Calculated properties

Crystal & System & Theory & Remark & Result \\
\hline
free h-BN monolayer in vacuum & recoil ejection of B from the surface, kick 25° from the outward normal at a random open azimuth to the B atom, which has 3 B-N bonds to the surface and is outermost, 4.06 nm² cell at 0 K & r²SCAN+rVV10 on r²SCAN geometries & not checked against measurements & energy cost of removing a neutral boron atom with all atomic positions fixed 16.97 eV \\
O vacancy with 2 added H atoms near the monoclinic HfO$_2$(001)/amorphous SiO$_2$ interface & 5.9 Å into the monoclinic HfO2 from interface 1 & DFT-r2SCAN & one site in one model; its depth differs with its charge; this method missed its lab check & O–H bond length in charge state +2 0.968 Å; harmonic wavenumber of the O-H stretching vibration for charge state +2 3717 1/cm; anharmonic O-H stretch LVM frequency, charge state +2 3546 1/cm; harmonic O–²H stretching frequency, charge state +2 2706 1/cm; anharmonic O-D LVM wavenumber, q = +2 2614 1/cm \\
diamond (C) & substitutional Pd dopant (Pd$_{C}$), charge -1, spin 3/2, about Td symmetry, nucleus: C with 4 C at 1.52 to 1.55 Å, 3.93 Å from the atom with the most spin, mean of 12 alike & DFT-HSE06 & - & A$_{iso}$(¹³C) 12.6 MHz; dipolar ¹³C hyperfine coupling constant T (A∥ = a$_{iso}$ + 2T) 1.19 MHz; local spin population from Voronoi analysis 0.029 electrons; s-orbital spin population in the atom's PAW sphere 0.005 electrons; local p-channel spin population (PAW-sphere projection) 0.016 electrons \\
Mg substituting for Si at the (131) twin boundary in C54 TiSi2 & substituting for Si 1.4 Å from the boundary plane, one solute atom per 0.73 nm², with a the shortest axis and c the longest & DFT-r2SCAN & not checked against measurements & segregation energy E$_{seg}$ (zero: solute substituting in bulk TiSi$_2$, negative: bound) -0.47 eV \\
In-Ga-Zn oxide (amorphous, 1:3:6 metal atomic ratio) & O atom (neighbours Ga at 1.94 Å (which has 4 O), Zn at 2.00 Å (5 O), Zn at 2.03 Å (4 O), In at 2.17 Å (5 O); 2.52 Å from the defect) at an O vacancy (charge +2; the missing O was bonded to 1 In, 1 Ga and 2 Zn; nearest metals Ga at 2.2 Å, Zn at 2.2 Å, Zn at 2.3 Å, In at 2.5 Å and Zn at 2.9 Å), 1 eV broadening, energy scale calibrated to ZnO's measured peak & r²SCAN with half a core hole & such values missed their lab check; a learned potential made the glass & X-ray absorption onset E$_{onset}$ at the O K edge (0.25 Mb criterion) 532.22 eV; intensity-weighted mean energy of the O K-edge absorption (528–548 eV) 538.76 eV; O K-edge XAS peak position (1st of 2 peaks) 537.5 eV; E$_{peak}$ (O K-edge XAS, 2nd of 2 peaks) 543.0 eV \\
otherwise clean InP(111)A (2×2) & reaction AsH2C(CH3)3(g) + CH3* → AsHC(CH3)3* + CH4(g) (exchange with a surface group; the molecule's H atom bonds to the surface group's C atom, and the rest of the molecule stays on the surface) at a surface In atom, a neighbouring P bears H, 1.80 nm² cell & rev-vdW-DF2//r²SCAN+rVV10 & not checked against measurements & activation barrier relative to the adsorbed state 0.90 eV; E$_{TS}$ − E(separated reactants) 0.20 eV; barrier for the back reaction of the adsorbed products 1.55 eV \\
the second transition state in the aqueous cleavage of the Ge-O bond of Ge(OH)3-OSiH3 (a cluster model of SiGe's oxide) by HF & 6 further explicit waters, etchant at 1 mol/L, associative path; at this point: 2 H transfers & B3LYP-D4/C-PCM & - & Ge–O_LG distance (LG: leaving group) 1.973 Å; magnitude of the imaginary wavenumber 553 1/cm \\
the reaction Rh(MeCp)(chd)* → Rh(cyclo[CH2CHCHCHCHCH])(MeCp)* + H* on Rh(100) & chd: 1,3-cyclohexadiene & harmonic transition-state theory on rev-vdW-DF2 & this method missed its lab check on barriers; an adsorbed state has a lower form, perhaps behind a barrier; a lower path, on which other bonds change too, may exist & base-10 logarithm of the forward reaction rate constant in s⁻¹ at 200 °C 5.0; base-10 logarithm of the forward reaction rate constant in s⁻¹ at 300 °C 6.3; base-10 logarithm of the forward reaction rate constant in s⁻¹ at 400 °C 7.2 \\
O vacancy with added N near the amorphous Al$_2$O$_3$/amorphous In$_3$GaZn$_2$O$_8$ interface & 0.4 Å into the amorphous Al2O3 from interface 2 & DFT-HSE06 & one site in one model; shallow levels aren't counted; includes a wider rearrangement of the stack; a more oxidized form may be more stable & thermodynamically stable charge state with E$_F$ at the valence band maximum of amorphous In$_3$GaZn$_2$O$_8$ 5 e \\
lone zinc adatom on monolayer WS$_2$ & - & rev-vdW-DF2 & the same calculation in r2SCAN+rVV10 missed its lab check on metal adatoms & adatom binding energy relative to the free atom (negative = bound) -0.150 eV \\
In-Ga-Zn oxide (amorphous, 1:2:1 metal atomic ratio) & Ga atom (bonded to 4 O at 1.86 to 1.88 Å), defect-free, quenched sample 7 & DFT-r2SCAN & such values missed their lab check; a learned potential made the glass & ⁷¹Ga C_Q 13.2 MHz; EFG asymmetry parameter η 0.63 \\
gaseous AlCl2(Me-amd) & name: dichloro(N,N'-dimethylacetamidinato)aluminium & G0W0@ωB97X-D3(BJ)//ωB97X-D3(BJ) & - & electron binding energy of occupied level 1, numbered downward from the highest with degenerate levels taken together 9.0 eV \\
0°-aligned GaSe bilayer with one layer shifting laterally from AbbA BccB to AbbA CaaC registry & under a vertical pressure of 4 GPa, sites lettered from the bottom, anions in capitals & r²SCAN+rVV10 & not checked against measurements & Frenkel-Kontorova shear soliton energy 1.248 eV/nm; tensile domain wall energy γ$_{DW}$ from the Frenkel-Kontorova model 2.026 eV/nm; width of a tensile domain wall in the Frenkel–Kontorova model 4.01 nm \\
Si–O bond-breaking reaction between H2O and the organosilicate low-k model compound Si(CH$_3$)(OH)$_2$-OH in the aqueous phase & 3 further explicit waters, in pure water, associative path & r²SCAN-D4/SMD//B3LYP-D4 & this method missed its lab check & Gibbs free energy of association of the separated reactants into the reactant complex at 25 °C 7.9 kJ/mol; free energy of the adduct intermediate relative to the isolated reactants at 25 °C 102.0 kJ/mol; G(product complex) − G(separated reactants) at 25 °C 7.4 kJ/mol \\
hexagonal La$_2$O$_3$ & substitutional Ni on the La site (Ni$_{La}$), charge +1, spin 2, about Cs symmetry, nucleus: O with 1 Ni at 1.93 Å and 3 La at 2.35 Å, 1.93 Å from the atom with the most spin & DD-PBE0 on HSE06 geometries & a lower, rearranged state exists & isotropic part of the ¹⁷O hyperfine tensor -13.0 MHz; anisotropic part b of the ¹⁷O hyperfine interaction (A∥ = a$_{iso}$ + 2b) -6.32 MHz; ¹⁷O quadrupole coupling constant -4.17 MHz; local spin population from Voronoi analysis 0.170 electrons \\
a-InZnO (In:Zn = 2:1) & O atom (of those within 4 Å) whose 1s level changes most at interstitial H (charge -1) & r²SCAN ΔSCF & not checked against measurements; a learned potential made the glass; some sites may ionize in a larger cell; some sites aren't minima in HSE06; some sites include a lasting rearrangement of the glass; most sites probably have a lower form & 1σ spread of the O 1s core-level binding-energy shift over 33 sites 0.37 eV \\